Computed values

Compound	Symmetry	Method	Bulk modulus B [GPa]
Ni2ZnAl2	P4/mbm	DFT-PBEsol	144